Crystal, Space group, System, Theory, Remark, Result
VNbO4, #35, -, PBEsol, -, mean density of states in a window of roughly ±0.2 eV centred on EF 0.525 states/eV per atom; DOS spin polarization near EF 80.20 %; largest atomic spin magnetic moment 1.266 μ_B
Ta4AuSiC2, P-6m2, "Cu substituting for Au, 1 in 4", vdW-DF-C09, -, mean density of states in a window of roughly ±0.4 eV centred on EF 0.437 states/eV per atom
Ba2H3Br, #164, "S incorporated on the Br sublattice (S_Br), substituted fraction x = 1/9", r2SCAN, -, calculated energy gap between occupied and unoccupied states 0.000 eV
rock-salt ScSe, Fm-3m, "Re substituting for Sc, 1 in 16", SOGGA11, -, mean density of states in a window of roughly ±0.4 eV centred on EF 0.593 states/eV per atom
BaGa, #166, "neutral native Ba interstitial (Ba_i), supercell size: 28 atoms, chemical potential limit: Ba-rich", r²SCAN+rVV10, -, energy of formation 1.42 eV
Hf2Se3, #15, -, r2SCAN, -, calculated band gap Eg 0.00 eV
In2Ga4PAs5, #156, -, MACE-MPA-0 (machine-learned potential), -, Voigt–Reuss–Hill shear modulus 27.46 GPa; Young's modulus (Voigt–Reuss–Hill average) 71.28 GPa; C11 95.97 GPa; C12 45.81 GPa; C13 29.86 GPa; C33 126.0 GPa
Ga3AlSb4, C2221, "neutral Ga-on-Sb antisite (next to 2 Al and 2 Ga), 32-atom cell, from the pure elements", HSE06, doubtful: it includes the strain energy of another functional's geometry, energy of formation 2.15 eV
fluorite PaO2, -, "(311) facet, 8.1 Å slab", r²SCAN+D4, -, surface energy per unit area 2.09 J m⁻²
RbKSe5, #8, -, HLE16, -, calculated lowest direct bandgap 1.448 eV
chalcopyrite MgSnSb2, -, "Cu incorporated on the Mg sublattice (Cu_Mg), substituted fraction x = 1/10", PBEsol, -, energy of substitution 1.08 eV
Ca2Cu3InGa4, #115, "neutral In-on-Ca antisite defect (In_Ca), 30-atom cell, chemical potentials of the pure elements", HSE06, doubtful: it includes the strain energy of another functional's geometry, energy of formation 2.20 eV